Computed values

We ran HSE06 on a defect pair of an O self-interstitial and substitutional C on the Al site in corundum (aluminum(III) oxide) (charge 0, spin 1/2, about C1 symmetry, nucleus: Al with 6 O at 1.81 to 2.08 Å, 1.88 Å from the atom with the most spin) (remark: this charge is never the stable one; the isotropic part lacks core polarization) and found that its smallest-magnitude principal component of A(²⁷Al) is -14.7 MHz, its ²⁷Al principal hyperfine constant Aii (middle in magnitude) is -17.8 MHz and its largest-magnitude principal value of the ²⁷Al hyperfine tensor is -18.2 MHz.